formula  symmetry  case  theory  remark  A$_{iso}$(¹⁷⁷Hf) [MHz]  ¹⁷⁷Hf anisotropic hyperfine parameter b (A∥ = a + 2b) [MHz]
monoclinic HfO$_{2}$  -  C$_{O}$-S$_{O}$, charge -1, spin 1/2, on the O site with 4 Hf at a mean 2.20 Å and the O site with 3 Hf at a mean 2.08 Å, about C1 symmetry, nucleus: Hf with 6 O at 2.08 to 2.31 Å and 1 C at 2.17 Å, 2.17 Å from the atom with the most spin  r2SCAN on HSE06 geometries  this charge is never the stable one; the isotropic part lacks core polarization  182  14.0
hafnium zirconium oxide (HfZrO$_{4}$)  Pc, #7  W$_{Hf}$-V$_{O}$, polar orthorhombic phase, Hf and Zr in alternate (001) planes, charge 0, spin 1, on the O site with 2 Hf and 2 Zr at a mean 2.19 Å, about C1 symmetry, nucleus: Hf with 6 O at 2.01 to 2.22 Å, 3.52 Å from the atom with the most spin  DFT-HSE06  hardly checked against measurements for such a metal; the isotropic part lacks core polarization  -8.36  -0.64